Computed values

[DFT (PBEsol)] Nb2Ga7C in R-3m: net magnetic moment = 0.0 μB per atom
[r2SCAN meta-GGA] Sr2Mg3Zn in P63/mmc: share of sunlight that a flat surface absorbs = 28 %, plasmonic quality −ε1/ε2 at 300 nm = 1.01, reflectance at 300 nm = 55 %, transmittance of daylight through a film 10 nm thick = 35 %